C5Si2TiW2 (P3m1), Ga on the Si site (GaSi) (site 2 of 2), 1 in 8
functional: r2SCAN+SOC
remark: doubtful: it includes the strain energy of another functional's geometry
ΔE_sub: 0.72 eV

magnesium mercury zinc telluride (MgHgZn2Te4) (R3m), In on the Zn site (InZn) (site 2 of 2), 1 in 8
functional: PBEsol+D3
remark: doubtful: it includes the strain energy of another functional's geometry
ΔE_sub: 0.51 eV